Computed values

| crystal | symmetry | theory | anisotropy constant K [MJ/m³] | MAE [meV per magnetic atom] |
|---|---|---|---|---|
| CoS | P6<sub>3</sub>/m, #176 | r2SCAN+SOC | 0.43 | 0.10 |
| Ir<sub>2</sub>VIn | P4/mmm, #123 | r2SCAN+SOC | 0.11 | 0.043 |
| Sc2Fe3Co | P63/mmc | r2SCAN+SOC | -0.14 | -0.019 |
| Ca<sub>3</sub>MnN<sub>3</sub> | P6<sub>3</sub>/m, #176 | r2SCAN+SOC | -0.26 | -0.18 |